Computed values

| crystal | symmetry | system | theory | result |
|---|---|---|---|---|
| lithium silver chloride (LiAg3Cl4) | No. 121 | (100) facet, 11.6 Å thick film | r2SCAN | electron affinity (EA) 5.11 eV |
| ordered Cd0.6Zn0.4S0.6Se0.4 | No. 44 | (100) facet, 8.1 Å thick film | PBEsol | ionization potential (IP) 5.72 eV |